First-principles data

We ran r²SCAN+rVV10 on a freestanding HfO2 membrane with (-101) faces and 8 cation layers, derived from the monoclinic P21/c polymorph (both in-plane lattice parameters strained by +1.5%, bare faces) (remark: not checked against measurements) and found that its absolute in-plane polar displacement of the cations with respect to the anions at mid-film is 0.042 Å and its absolute value of the out-of-plane polar displacement u_OOP (cations relative to anions, slab centre) is 0.000 Å.
We ran r²SCAN+rVV10 on a t-ZrO2 (100) slab in vacuum (P42/nmc, 8 cation layers) (hkl in the 3.6 × 3.6 × 5.2 Å cell setting, 1 H2O/37 Å² adsorbed on each face) (remark: not checked against measurements; it may have no barrier to the lower form; only metastable) and found that its absolute in-plane polar displacement of the cations with respect to the anions at mid-film is 0.026 Å and its absolute value of the out-of-plane polar displacement u_OOP (cations relative to anions, slab centre) is 0.000 Å.